Computed values

Compound  Space group  Case  Method  Remark  Isotropic component of the aluminum-27 hyperfine interaction [MHz]  ²⁷Al anisotropic hyperfine constant b (A∥ = a + 2b) [MHz]
wurtzite AlN  -  B_Al-S_N, charge 0, spin 1/2, about Cs symmetry, nucleus: Al with 4 N at 1.90 to 1.97 Å, 3.24 Å from the atom with the most spin  PBEsol on HSE06 geometries  this charge is never the stable one; the isotropic part lacks core polarization  108  2.94
quartz (SiO2)  P3221  Al_Si-Ga_Si, charge -1, spin 1/2, about C1 symmetry, nucleus: Al with 4 O at 1.70 to 1.82 Å, part of the defect, 1.82 Å from the atom with the most spin  r2SCAN on HSE06 geometries  the isotropic part lacks core polarization  -26.8  1.01
HfZrO4  Pc  Al on Hf's site next to Al on Zr's site, polar orthorhombic phase, Hf and Zr in alternate (001) planes, charge -1, spin 1/2, about C1 symmetry, nucleus: Al with 6 O at 1.90 to 2.16 Å, part of the defect, 4.28 Å from the atom with the most spin  PBEsol on HSE06 geometries  this charge is never the stable one; the isotropic part lacks core polarization  -0.35  0.18
α-Al2O3  R-3c  Rh on Al's site, charge -2, spin 1, about C3 symmetry, nucleus: Al with 6 O at 1.78 to 2.00 Å, 3.59 Å from the atom with the most spin, mean of 3 alike  PBEsol on HSE06 geometries  the isotropic part lacks core polarization  2.31  0.42
h-BN  P63/mmc  Al_B-Be_B, at the measured lattice, charge +1, spin 1, about C1 symmetry, nucleus: Al with 4 N at 1.77 to 2.01 Å, part of the defect, 1.79 Å from the atom with the most spin  hybrid DFT (HSE06)  the isotropic part lacks core polarization  -23.5  1.94
3C-SiC  F-43m  Al on Si's site next to a vacancy of C, 3C polytype, charge 0, spin 1/2, about Cs symmetry, nucleus: Al with 3 C at 1.96 to 1.97 Å, part of the defect, 3.1 Å from the atom with the most spin  DD-PBE0 on HSE06 geometries  the isotropic part lacks core polarization  -11.0  1.11
m-ZrO2  -  Al_Zr-Sc_Zr, charge -1, spin 1/2, about C1 symmetry, nucleus: Al with 6 O at 1.86 to 2.05 Å, part of the defect, 2.05 Å from the atom with the most spin  PBEsol on HSE06 geometries  this charge is never the stable one; the isotropic part lacks core polarization  -19.0  0.61
alpha-quartz GeO2  -  Al_Ge-F_O, charge -1, spin 1/2, about C1 symmetry, nucleus: Al with 3 O at 1.72 to 1.74 Å and 1 F at 1.73 Å, part of the defect, 3.28 Å from the atom with the most spin  PBEsol on HSE06 geometries  this charge is never the stable one; the isotropic part lacks core polarization  3.95  0.57